RPBE on r2SCAN geometries gives an additional copper atom in the amorphous Ta₃₉Al₁₄N₄₇ matrix (optimized from starting points in the largest free-volume pockets, avg. over sites) (remark: not checked against measurements; a learned potential made the glass) an E_sol vs. bulk Cu of 1.46 eV.
r²SCAN gives an extra Cu atom in amorphous SiOCN with 11% H (charge +1, Fermi level at mid-gap, mean over cells' lowest sites) (remark: not checked against measurements; the glass is a bond-switching model) an E_sol vs. bulk Cu of 2.10 eV and an incorporation energy relative to an isolated Cu atom of -1.80 eV.
RPBE on r2SCAN geometries predicts that a substitutional Al dopant in hexagonal Ru [P6₃/mmc, no. 194] (remark: not checked against measurements) has an impurity formation energy of Al with μ_Al = E_bulk(Al) of -0.71 eV.
r2SCAN on r2SCAN+rVV10 geometries predicts that one HCl molecule in densified a-SiO₂ (lowest-energy solute site in one amorphous cell, centred 2.9 Å from the nearest atom of the solute-free host, minimum solute–host separation r(H–O) = 2.03 Å) (remark: not checked against measurements; the glass is a bond-switching model; for the intact gas, which may also react with the glass) has a ΔE_sol (free gas → dissolved state, negative if exothermic) of -0.14 eV.
RPBE on rescaled r2SCAN geometries predicts that interstitial F in IrO2 [P42/mnm] (most stable site, F next to 2 Ir and 6 O, F taken from F2 gas) (remark: not checked against measurements) has a solution energy without ZPE correction of 2.35 eV and an E_sol incl. r2SCAN ZPE of 2.40 eV.
optB86b-vdW on r2SCAN geometries gives a Co interstitial in hexagonal Si₃Ti₅ [P6₃/mcm, no. 193] (remark: not checked against measurements) an impurity formation energy of Co with μ_Co = E_bulk(Co) of 0.31 eV.
r²SCAN predicts that a C interstitial in cubic Ni₃Si [Pm3̄m, no. 221] (preferred site, C with 6 Ni nearest neighbors, CH₄ as C source and H₂ as by-product) (remark: not checked against measurements) has a solution energy without ZPE correction of 2.89 eV and a dissolution energy including zero-point vibrational energy of 2.36 eV.
DD-PBE0 on r2SCAN geometries gives an extra Ru atom in amorphous Hf2Si2O5N2 (charge -1, Fermi level at mid-gap, mean over cells' lowest sites) (remark: not checked against measurements; a learned potential made the glass) an incorporation energy relative to an isolated Ru atom of -1.84 eV.
r²SCAN predicts that an excess Ba atom dissolved in methylated organosilicate (SiCOH), one –CH3 per Si (total cell charge 0, mean over cells of the lowest-energy site) (remark: not checked against measurements; the glass is a bond-switching model) has an E_sol vs. bulk Ba of -0.02 eV and an incorporation energy relative to an isolated Ba atom of -2.03 eV.
PBEsol on r2SCAN geometries gives a Zn interstitial in cubic NTi [Fm3̄m, no. 225] (remark: not checked against measurements) an impurity formation energy of Zn with μ_Zn = E_bulk(Zn) of 9.19 eV.
r²SCAN gives substitutional Ru on the B site in hexagonal B₂Ti [P6/mmm, no. 191] (rich conditions defined by equilibrium with the elemental solids or by vacancy formation energies falling to zero, other intermetallic or compound phases disregarded) (remark: not checked against measurements; may not be converged with the cell's size) a solution energy of Ru under Ti-rich conditions, relative to bulk Ru of 5.68 eV and a solution energy of Ru under B-rich conditions, relative to bulk Ru of 7.36 eV.
HSE06 on r2SCAN geometries gives an Sb-atom interstitial in amorphous SiCN:H film material with hydrogen concentration of 39 at.% (total cell charge 0, mean over cells of the lowest-energy site) (remark: not checked against measurements; the glass is a bond-switching model; the glass settled further in some cells) an incorporation energy relative to an isolated Sb atom of -1.00 eV.
DD-PBE0 on r2SCAN geometries predicts that one additional Mo atom in an amorphous SiOₓ network with x = 1.5 (charge q = +2, EF − E_VBM = Eg/2, mean of the per-cell minimum-energy sites) (remark: not checked against measurements; the glass is a bond-switching model; the glass settled further in some cells; this method may prefer other sites) has an incorporation energy relative to an isolated Mo atom of 0.88 eV.
PBEsol on r2SCAN geometries predicts that an extra La atom in organosilicate glass (SiCOH) with CH₂ as a quarter of its bridges (charge q = +2, EF − E_VBM = Eg/2, mean of the per-cell minimum-energy sites) (remark: not checked against measurements; the glass is a bond-switching model) has an E_sol vs. bulk La of 1.03 eV and an incorporation energy relative to an isolated La atom of -3.72 eV.
r2SCAN+rVV10 predicts that one He atom in amorphous Si3N4 (at one cell's lowest site, centred 2.45 Å from the nearest atom of the undisturbed glass, closest contact He to N 2.49 Å) (remark: not checked against measurements; a learned potential made the glass) has a ΔE_sol (free gas → dissolved state, negative if exothermic) of 0.18 eV and a ZPE term in the dissolution energy of 0.05 eV.
PBE0-D3(BJ) on r2SCAN+rVV10 geometries predicts that one He atom in a-SiOCN (11 at.% H, Si₄₀O₄₀N₁₈C₁₀H₁₄ supercell) (lowest-energy solute site in one amorphous cell, centred 2.69 Å from the nearest atom of the solute-free host, minimum solute–host separation r(He–H) = 2.69 Å) (remark: not checked against measurements; the glass is a bond-switching model) has a ΔE_sol (free gas → dissolved state, negative if exothermic) of -0.04 eV.
rev-vdW-DF2 on r2SCAN+rVV10 geometries predicts that one H2O molecule in HfO₂ (amorphous) (lowest-energy solute site in one amorphous cell, centred 0.93 Å from the nearest atom of the solute-free host, minimum solute–host separation r(H–O) = 1.51 Å) (remark: not checked against measurements; a learned potential made the glass; bonds of the glass change; for the intact gas, which may also react with the glass) has a ΔE_sol (free gas → dissolved state, negative if exothermic) of 0.00 eV.
r²SCAN gives the Cl–vacancy complex in cubic W [Im3̄m, no. 229] (Cl coordinated by 9 W, vacancy formation energy included, Cl referenced to gas-phase Cl₂) (remark: not checked against measurements) a solution energy without ZPE correction of 4.52 eV and a dissolution energy including zero-point vibrational energy of 4.54 eV.
r2SCAN+rVV10 on r2SCAN geometries gives an interstitial Co atom in amorphous hydrogenated silicon nitride, a-SiN:H, containing 20 at.% H (total cell charge 0, mean over cells of the lowest-energy site) (remark: not checked against measurements; the glass is a bond-switching model; the glass settled further in some cells) an E_sol vs. bulk Co of 1.62 eV and an incorporation energy relative to an isolated Co atom of -3.27 eV.
HSE06 on r2SCAN geometries gives an extra K atom in amorphous Al3O3N (charge +1, Fermi level at mid-gap, mean over cells' lowest sites) (remark: not checked against measurements; a learned potential made the glass; the glass settled further in some cells) an incorporation energy relative to an isolated K atom of -0.86 eV.
r²SCAN gives the B–vacancy complex in cubic Mo [Im3̄m, no. 229] (B with 13 Mo neighbors, incl. vacancy formation, μ_B from α-rhombohedral B) (remark: not checked against measurements) a solution energy without ZPE correction of 2.12 eV.
r²SCAN predicts that N trapped at a vacancy of Ni in NiSi [Pnma] (N next to 3 Si and 1 Ni, including the vacancy's formation, N taken from N2 gas, removed Ni referred to the pure element) (remark: not checked against measurements) has a solution energy without ZPE correction of 1.97 eV and a dissolution energy including zero-point vibrational energy of 2.01 eV.
DD-PBE0 on r2SCAN geometries gives an additional aluminum atom in the amorphous InGaZnO₄ matrix (charge q = +3, EF − E_VBM = Eg/2, mean of the per-cell minimum-energy sites) (remark: not checked against measurements; a learned potential made the glass) an incorporation energy relative to an isolated Al atom of -10.94 eV.
optB86b-vdW on r2SCAN geometries predicts that substitutional Cu on the Mo site in orthorhombic CMo₂ [Pbcn, no. 60] (rich conditions defined by equilibrium with the elemental solids or by vacancy formation energies falling to zero, other intermetallic or compound phases disregarded) (remark: not checked against measurements) has a solution energy of Cu under Mo-rich conditions, relative to bulk Cu of 1.74 eV and a solution energy of Cu under C-rich conditions, relative to bulk Cu of 1.46 eV.